At the HSE06 level, orthorhombic Zr2N2Te (#71) shows a calculated minimum direct band gap of 1.28 eV and a calculated Eg^SOC of 1.08 eV.

According to HSE06, triclinic Cs2PbSnTe4 (#2) has a calculated minimum direct band gap of 1.88 eV.

According to HSE06, monoclinic LaAlN2 (#14) has a calculated minimum direct band gap of 3.73 eV and a calculated Eg^SOC of 3.58 eV.

At the HSE06 level, monoclinic WTeS (#8) shows a calculated minimum direct band gap of 1.49 eV and a calculated Eg^SOC of 1.23 eV.

At the HSE06 level, triclinic LiZn3InS5 (#1) shows a calculated minimum direct band gap of 3.20 eV and a calculated Eg^SOC of 3.18 eV.

According to HSE06, triclinic TaW2MoTcO15 (#2) has a calculated minimum direct band gap of 2.69 eV.

At the HSE06 level, MgAl2O4 spinel (Fd-3m) shows a calculated minimum direct band gap of 7.24 eV.

At the HSE06 level, LiLa2CoO6 (P21/c) shows a calculated minimum direct band gap of 1.81 eV.

According to HSE06+D3, Ca3Cd7(OH)10Cl10 (P2/m) has a calculated minimum direct band gap of 2.64 eV, a calculated Eg^SOC of 2.61 eV, a ρ of 3.72 g/cm^3 and an energy above the lowest-energy combination of other phases of 53 meV/atom.

At the r2SCAN level, cubic TaCu3Po4 (#215) shows a calculated minimum direct band gap of 1.56 eV.

According to HSE06, monoclinic CuZnGaO2(SO4) (#9) has a calculated minimum direct band gap of 3.02 eV, a calculated Eg^SOC of 3.01 eV, a ρ of 2.70 g/cm^3 and an energy above the lowest-energy combination of other phases of 86 meV/atom.

According to HSE06, orthorhombic CdSnN2 has a calculated minimum direct band gap of 0.84 eV and a calculated Eg^SOC of 0.84 eV.

According to HSE06, tetragonal Zn2PdO4 (#91) has a calculated minimum direct band gap of 3.19 eV and a ρ of 6.54 g/cm^3.

According to HSE06, triclinic AlVO4 (#2) has a calculated minimum direct band gap of 4.76 eV.

According to HSE06+D3, orthorhombic Cd4(NO3)F7 (#54) has a calculated minimum direct band gap of 3.55 eV, a calculated Eg^SOC of 3.55 eV, a ρ of 5.68 g/cm^3 and an energy above the lowest-energy combination of other phases of 22 meV/atom.

According to HSE06, monoclinic MgSc8(SH)6Se2S8 (#5) has a calculated minimum direct band gap of 2.50 eV and a calculated Eg^SOC of 2.47 eV.